Computed values

| Compound | Space group | System | Method | Remark | Result |
|---|---|---|---|---|---|
| tetragonal NaCuHgSnSe4 | No. 82 | (110) biaxial strain, ε = +2.4% | DFT-PBEsol | - | computed energy gap 0.00 eV |
| orthorhombic NbMo2C2N | No. 38 | - | PET-OMat-S (machine-learned potential) | - | bulk modulus K 333 GPa |
| CsRb3Tl2In2Te4 | Pm | - | DFT-PBEsol | - | frequency of the lowest Γ-point optical mode (negative values denote imaginary frequencies) 20.88 cm^-1 |
| monoclinic VAsP | No. 12 | - | PET-OMAD-S (machine-learned potential) | - | average volume per atom 14.6 Å3/atom |
| Nb2Ni3RhAl6 | I4mm | at 5 GPa | DFT-r2SCAN | - | frequency of the lowest Γ-point optical mode (negative values denote imaginary frequencies) 133.8 cm^-1 |
| K4H2ClBr | P2/m | at 4 GPa | GW (G0W0 from r2SCAN) | - | computed energy gap 7.01 eV |
| rhombohedral gold tin arsenide (AuSnAs) | No. 160 | - | MS2 | - | electron effective mass m* 0.20 m_e |
| trigonal cesium barium manganese bromide (Cs2BaMnBr6) | No. 164 | - | MACE-MPA-0 (machine-learned potential) | - | enthalpy of formation -1.77 eV atom⁻¹ |
| monoclinic SnPb4SeTe4 | No. 12 | +2% [001] uniaxial strain | DFT-HSE06 | - | average volume per atom 33.2 Å3/atom |
| cubic ZrPtPb intermetallic | No. 216 | - | DFT (LDA) | - | bulk modulus K 145 GPa |
| monoclinic niobium tungsten sulfide (NbWS4) | No. 10 | - | r2SCAN+rVV10 | doubtful: the cell and its end members may not have kept one structure | formation energy referenced to the P-3m1 phases of NbS2 and WS2 1.643 meV/atom |
| BaAuIn5 | P4/mmm | - | MACE-MPA-0 (machine-learned potential) | - | average volume per atom 28.1 Å3/atom |